Calculations on interstitial P in C49 TiSi2 [Cmcm] with DFT-r2SCAN yield an excess volume of the cell with one added P atom over the pristine cell of 19.2 Å3 and a net cell magnetic moment change ΔM for one added P atom of 0.00 Bohr magnetons.